First-principles data

formula; case; theory; remark; result
CH2C(O)CHCO adsorbed on Rh(111); -; RPBE//rev-vdW-DF2; the same calculation in rev-vdW-DF2 missed its lab check; ΔE_form with CH4, H2O and H2 gases as the energy reference 6.41 eV
RuH(PF3)4 adsorbed on Ru(0001); -; rev-vdW-DF2; "this method missed its lab check; a bond is so stretched that an adsorbate may be little more than its pieces; some starts fell apart, so it may be short-lived"; formation energy referenced to solid Ru and gas-phase HF, PH3 and H2 -9.74 eV
F_O in a-InGaZnO4; fourfold-coordinated O site, originally 1.97 Å from Zn, 2.01 Å from Ga, 2.11 and 2.54 Å from two In, Fermi level at the bottom of the conduction band, ½F2 and ½O2 as references; DD-PBE0; "a learned potential made the glass; not checked against measurements; one site in one model; includes a lasting rearrangement of the glass; a lower form of another sort isn't counted"; energy required to form the defect in charge state -1 0.12 eV
Mo(CO)2(NO) adsorbed on Mo(321); -; rev-vdW-DF2; "this method missed its lab check; some starts fell apart, so it may be short-lived"; formation energy (reference states: Mo(s), CH4(g), H2O(g), NH3(g), H2(g)) 1.61 eV
MeCp adsorbed on Ir(111) precovered with 5.6 CO per nm²; 1.61 nm² cell; rev-vdW-DF2; this method missed its lab check on clean surfaces; formation energy relative to CH4(g) and H2(g) 4.43 eV